CH3CH2OH(ads) → CH3CHOH(ads) + H(ads) on acetylacetonate-covered Ru(0001) (2.5 ligands/nm²), 1.59 nm² cell, acac: acetylacetonate by harmonic transition-state theory on RPBE//rev-vdW-DF2 (remark: any barrier to entering the layer is left out) => base-10 logarithm of the reaction probability per incident gas molecule at 300 °C, if not blocked by the layer -14.5
clean amorphous Al2O3 surface, reaction Al(acnac)* + Hacnac(g) → Al(acnac)2* + H* (on O) (acnac = 4-iminopent-2-en-2-olate) at a top Al atom (originally bonded to 3 O), in-plane supercell area: 1.11 nm2 by RPBE//r²SCAN+rVV10 (remark: not checked against measurements; a state may be metastable; crowded by its periodic images; one patch of a glass that a learned potential made) => ligand-uptake reaction energy -1.34 eV
Mo (molybdenum) in Im-3m, ordered substitutional alloy with Be occupying 1/16 of the Mo sites, neutral Mo15Be supercell, space group Pm-3m, uniaxial tension along [100], transverse stresses relaxed by RPBE => true stress at 12.5% elongation 23.1 GPa, true stress at 13.8% elongation 22.8 GPa, true stress at 15% elongation 21.5 GPa
CuAu-ordered GaAlAs2 in P-4m2, Ba on Al's site, an ordered alloy, with the pure elements as reservoirs by rev-vdW-DF2 with HSE06 band edges (remark: not converged with the cell's size; not checked against measurements) => formation energy ΔE_f with the Fermi level at the center of the bandgap 1.83 eV, energetically most favorable charge state, Fermi level halfway between VBM and CBM -1 e
β-Si3N4(0001) with surface densities of 6.0 nm⁻² for NH2 and 6.0 nm⁻² for NH, band of the N-H stretch of hydrogen-bonded NH2 bonded to Hf and Si (the higher in wavenumber of 2 such; one mode per cell) at the reacting site after the step N-HfCl(NH2)2* + NH3 → N-Hf(NH2)3* + HCl (earlier: HfCl4 binds at N-H and loses Cl as HCl, then NH3 replaces the grafted group's Cl with NH2, releasing HCl (twice)), slab model with a cell area of 1.5 nm² by r²SCAN+rVV10 (remark: such values missed their lab check in r2SCAN+rVV10; the product may have lower forms; rough for a hydrogen-bonded group) => anharmonicity-corrected wavenumber (Morse model) 3200 cm^-1
AlN (P63mc) with Ge on 6.25% of the Al sites (3.0×10²¹ cm⁻³), periodic array of neutral dopants, at the undoped r2SCAN lattice, no spin-orbit coupling by LAK on r²SCAN geometries (remark: not checked against measurements; its carriers are neither clearly free nor bound) => ΔE_VBM (doped minus undoped, host cores aligned) -0.055 eV, spectral weight retained by the valence band edge 98 %, atom-projected weight of Ge at the valence band edge E_V 1.0 %, valence band edge spin splitting (minority minus majority) 0.031 eV
gas-phase ligand exchange MoCp2Cl2 + AlCl3 → MoCpCl3 + AlCpCl2 by r²SCAN-D4//ωB97X-D3(BJ) (remark: not checked against measurements) => enthalpy change from reactants to products at 298 K 76.2 kJ mol⁻¹
zinc-blende GaP in F-43m, interstitial Ag by r²SCAN with HSE06 band edges (remark: a lower state may be missing; such peaks were too low in GaN) => photoluminescence peak energy for radiative recombination of a valence-band hole with the defect in charge state -1 1.09 eV
α-cristobalite SiO2(101) with 4.9 single silanols per nm², band of the Si-O stretch of O bonded to Hf and Si (mixed with the Hf-O stretch of O bonded to Hf and Si; one mode per cell) at the reacting site before the step Hf-O-H* + Hf(NMe2)4 → Hf-O-Hf(NMe2)3* + HNMe2 (earlier: HfCl4 binds at O-H and loses Cl as HCl, then H2O replaces the grafted group's Cl with OH, releasing HCl (three times)), 1.6 nm² cell by GGA-PBEsol => avg. bond length (stretching bonds) 1.619 angstrom
amorphous ternary oxide containing indium and zinc in a mole ratio of 1 to 5, Zn atom (bonded to 4 O; 3.66 Å from the defect) at interstitial H (charge -1; as H on metal; nearest metals Zn at 1.6 Å, In at 1.9 Å, Zn at 2.2 Å, Zn at 3.1 Å and In at 3.2 Å) by r²SCAN (remark: such values missed their lab check; a learned potential made the glass; usually not the lowest form at this charge; includes a lasting rearrangement of the glass) => ⁶⁷Zn quadrupole coupling constant (C_Q) 25.0 MHz, η_Q 0.48
tetragonal polymorph of ZrO2 (P42/nmc) with 3.12% of its cation sites taken by Ge and 3.12% by Ce, zero pressure, one Zr30GeCeO64 SQS by GGA-PBEsol (remark: not checked against measurements) => shortest lattice parameter of the pseudocubic cell 5.075 angstrom, second-longest pseudocubic lattice parameter 5.080 angstrom, maximum pseudocubic lattice parameter 5.176 angstrom
OH/amorphous HfO2 adsorption system with a bare substrate, coverage 0.84 × 10¹⁴ cm⁻², molecular state by r²SCAN+rVV10 (remark: one small patch, and a learned potential made the glass) => surface deformation energy 2.29 eV, adsorbate strain energy (distortion/interaction analysis) 0.01 eV, adsorbate-surface interaction energy E_int at the adsorbed geometry -4.36 eV, ΔE_c,nl on adsorption (nonlocal dispersion term) -0.09 eV, ΔZPE of adsorption 0.13 eV, highest harmonic vibrational frequency of the adsorbate 3848 cm^-1
HF2⁻-mediated Si–N bond breaking in the SiF3-NHSiH3 cluster model of silicon nitride in water, 1 extra explicit H2O, 1 M etchant, associative mechanism by ωB97M-V/SMD//B3LYP-D4 (remark: this method missed its lab check; with so few waters the barrier may be far off; ωB97M-V's Si-N barriers are far below those from measured etch rates) => ΔG‡(25 °C, largest rise from reactants or any earlier minimum) 34.6 kJ mol⁻¹, base-10 logarithm of the per-bond Eyring rate in s⁻¹ at 25 °C and an etchant concentration of 1 mol L⁻¹ 6.7
tetragonal MoSi2(110)/graphene-bilayer coincidence interface with Cl replacing Si, one solute in every 0.71 nm², 4:13 surface cells coincident, 13.9° twist, graphene lattice strained by 2.1% and 1.8% by rev-vdW-DF2 (remark: the same calculation in r2SCAN missed its lab check; an idealized interface, with no sites tried inside the graphene) => Rice-Wang strengthening energy per solute atom (positive = strengthening, negative = embrittling), solute remaining on the MoSi2 surface -1.00 eV
adsorbate-free GaSb(110), etch step (*Cl)(*SbH)GaCl2 → the surface without it + GaCl3(g) (GaCl3 leaving; once the site has reacted with 3 HCl), in-plane supercell area: 1.58 nm2 by rev-vdW-DF2//r²SCAN+rVV10 (remark: not checked against measurements) => net reaction energy after product desorption 1.25 eV
zinc-blende boron nitride, C replacing B neighboring O replacing N (C_{B}–O_{N}), global-minimum configuration found for each charge state by r²SCAN (remark: not checked against measurements) => P_min (q = -1, E_F at VBM), lowest principal value of the elastic dipole tensor P_ij (P > 0 for expansion) -0.8 eV, second-largest principal value of the elastic dipole tensor P_ij at q = -1 with the Fermi level at the valence band edge (positive sign for expansion) 10.9 eV, highest elastic dipole principal value for the defect with charge -1, Fermi level at the top of the valence band (expansion positive) 35.3 eV
a 3-atom Sb cluster on TiN(111), with a full layer of NH in the places of the next N, unreacted with the surface by r²SCAN+rVV10 (remark: this method missed its lab check; a lower flat form between the capping groups may have been missed; an idealized termination) => energy of the non-flat (heaped or upright) geometry referenced to the flat-lying geometry 0.17 eV
bixbyite indium(III) oxide in Ia-3, Al replacing In neighboring Mg replacing In (Al_{In}–Mg_{In}), charge 0, spin 1/2, on the In site with 6 O at a mean 2.18 Å and the In site with 6 O at a mean 2.19 Å, about C1 symmetry, nucleus: In with 6 O at 2.10 to 2.28 Å, 4.67 Å from the atom with the most spin by HSE (remark: a lower, rearranged state exists; the isotropic part lacks core polarization) => A(¹¹⁵In) principal value (smallest in magnitude) -45.7 MHz, indium-115 hyperfine tensor eigenvalue with the second-largest absolute value -54.9 MHz, largest-magnitude principal component of the indium-115 hyperfine interaction -56.0 MHz
HfSiO4 in I41/amd, Gd on Si's site by r²SCAN with HSE06 band edges (remark: the carriers may be the host's own; a charge may not be stable; the host's gap may be too narrow; the carriers probably lie mostly on the host's atoms; this method missed its lab check; 4f levels left out) => transition level ε(3+/2+) measured from the VBM 0.37 eV, transition level ε(3+/2+) measured down from the CBM 6.87 eV
CH2CN adsorbed on Ni/Si-terminated NiSi(111) precovered with 2.6 Ni per nm², 1.16 nm² cell by r²SCAN+rVV10//rev-vdW-DF2 (remark: the same calculation in rev-vdW-DF2 missed its lab check on clean surfaces) => ΔE_f (vs. CH4(g), NH3(g), H2(g)) 2.75 eV, shift in adsorption energy vs. the clean surface (positive if weaker) 0.56 eV
reaction of F⁻(aq) with the low-k SiOCH model cluster Si(OH)3-CH3 that breaks the Si–C bond, 6 additional explicit water molecules, 1 M etchant, associative mechanism by r²SCAN-D4/SMD//B3LYP-D4 (remark: this method missed its lab check) => ΔG‡(25 °C, largest rise from reactants or any earlier minimum) 140.2 kJ mol⁻¹, base-10 logarithm of the per-bond Eyring rate in s⁻¹ at 25 °C and an etchant concentration of 1 mol L⁻¹ -11.8
SiO2 on the polar faces of GaN, Ga atom (bonded to 2 O at 1.78 to 1.95 Å and 2 N at 1.92 to 1.93 Å; 2.0 Å from the defect's centre; 0.7 Å into the GaN from the interface at the Ga face (0001) of GaN) at an N vacancy (charge -1; 1.3 Å into the GaN from the interface at the Ga face (0001) of GaN) in a stack by r²SCAN ΔSCF on HSE06 geometries (remark: atoms' shifts narrowly missed their lab check; one small model of the interface; atoms move off their sites) => Ga 2p binding energy shift with respect to the same atom without the defect -0.28 eV
hydrolysis of the In–N bond in the InN cluster model InCl2(H2O)-NHIn(OH)2(H2O) by H2O in aqueous solution, +3 explicit H2O, pure H2O, hydrolysis by ωB97M-V/C-PCM//B3LYP-D4 (remark: this method missed its lab check; includes the metal's uptake of water; the metal may hold too few waters; forms with a further bridge, which can be much lower, were left out) => Gibbs energy change ΔG for forming the prereaction complex from the separated reactants at 25 °C -56.8 kJ mol⁻¹, Gibbs energy of the transition state relative to the separated reactants (In-N breaks and 2 H transfers, 25 °C) 0.8 kJ/mol, Gibbs free energy of the product complex relative to the separated reactants at 25 °C -78.7 kJ mol⁻¹
bulk solid YF3 in Pnma, etch reaction YF3(s) + 2 PMe3(g) → YF3(PMe3)2(g) by r²SCAN+rVV10 => ΔE_rxn per atom removed (overall reaction) 2.68 eV
SiH4 on CH3-covered, Si-terminated NbSi2(10-12) (CH3 coverage 7.8 nm⁻²), periodic surface cell of 1.53 square nanometres by optB88-vdW//rev-vdW-DF2 (remark: the same calculation in rev-vdW-DF2 missed its lab check on clean surfaces; the surface itself rearranges; the layer rearranges into a higher form than its reference, and a lower one may exist; an adsorbed state may be short-lived; may include a further rebuilding of the surface) => shift in adsorption energy vs. the clean surface (positive if weaker) 0.63 eV
the reaction CH* → C* + H* on Co/Si-terminated CoSi(100) precovered with 15.4 Si per nm², 1.17 nm² cell by rev-vdW-DF2 => d(C–H) at the transition state for the bond being cleaved 1.79 angstrom, rigid-slab imaginary frequency at the first-order saddle point, given as a positive number 891 cm^-1, net Bader charge on the adsorbate in the activated complex -2.47 e, zero-point energy correction to the forward activation energy -0.18 eV
amorphous ternary oxide containing indium and zinc in a mole ratio of 1 to 2, mean spectrum of 8 random O atoms, undefected host, quenched structure no. 3, broadening width 1 eV, energies corrected to reproduce the experimental peak in ZnO by r²SCAN with half a core hole (remark: such values missed their lab check; a learned potential made the glass) => leading-edge position of the O K-edge XAS at σ_abs = 0.25 Mb 531.60 eV, center of mass of the O K-edge XAS spectrum between 528 and 548 eV 538.74 eV, O K-edge NEXAFS peak position (1st of 2) 534.3 eV, energy position of oxygen K-edge XANES peak 2 of 2 538.1 eV
amorphous mixed oxide of indium, gallium and zinc in the atomic proportions 1:2:1, In atom (with a share of the trapped electrons; neighbours O at 2.18, 2.20, 2.30 and 2.38 Å; nearest metal Ga at 2.70 Å; 1.98 Å from the defect) at an O vacancy (charge 0; the missing O was bonded to 1 In and 3 Ga; nearest metals Ga at 1.4 Å, In at 2.0 Å, Ga at 2.3 Å, Ga at 2.6 Å and Ga at 3.5 Å) by HSE06 ΔSCF on r²SCAN geometries (remark: not checked against measurements; a learned potential made the glass) => core-electron binding energy shift ΔCEBE of In 3d from the In mean in the defect-free film -0.10 eV
CuAu-I ordered In0.5Ga0.5As in P-4m2, Nb replacing Ga (Nb_{Ga}), atomically ordered alloy, global-minimum geometry for each charge state q by HSE (remark: not checked against measurements) => charge-state +1 relaxation volume, Fermi level pinned to the valence band edge 8.0 Å^3, trace of the relaxation volume tensor for q = +1, E_F at the CBM 24.6 Å^3, linear strain dependence of the formation energy under in-plane biaxial tension on (001), defect charge +1, Fermi level pinned at the valence band edge -87 meV/%, change in formation energy per unit tensile strain under uniaxial stress along [100] of the tetragonal cell, charge state +1, Fermi level at the valence band maximum -42 meV/%
Nb_Cu defect 1.0 Å beneath the Al-terminated (001) surface of θ-CuAl2 by r²SCAN+rVV10 on rescaled rev-vdW-DF2 geometries (remark: the same calculation in rev-vdW-DF2 missed its lab check on pure metals) => substitution energy of Nb for Cu relative to bulk Nb and bulk Cu 0.92 eV
amorphous ternary oxide containing indium and zinc in a mole ratio of 1 to 1, O atom (bonded to 4 In; 3.34 Å from the defect) at an O vacancy with one H 2.3 Å away (charge -1; as H on metal; the missing O was bonded to 1 In and 3 Zn; the metals nearest to the vacant site are In at 1.5 Å, Zn at 1.7 Å, Zn at 1.9 Å, Zn at 2.4 Å and Zn at 3.4 Å) by LAK on r²SCAN geometries (remark: such values missed their lab check; a learned potential made the glass; it may ionize in a larger cell; metals trap two of the electrons, and in HSE06 such forms are almost never as stable as charge +1) => ¹⁷O quadrupole coupling constant (C_Q) -1.99 MHz
A-type lanthana, Hf replacing La neighboring a La-site vacancy (Hf_{La}–V_{La}), charge +1, spin 1/2, about C1 symmetry, nucleus: La with 7 O at 2.27 to 2.82 Å, 2.63 Å from the atom with the most spin by PBEsol on HSE06 geometries (remark: a lower, rearranged state exists; the isotropic part lacks core polarization) => ¹³⁹La Fermi contact hyperfine coupling -9.25 MHz, b(¹³⁹La) (A∥ = a_iso + 2b) 0.71 MHz